DFT results

compound  space group  theory  density ρ [g cm⁻³]  avg. NN distance rNN [angstrom]  length of lattice vector a [angstrom]  lattice parameter c [angstrom]  ⟨d⟩ from the Cl site to its 6 NNs [angstrom]
CuCrAsCl  R3m  DFT-PBE  4.908  2.385  3.597  20.47  2.642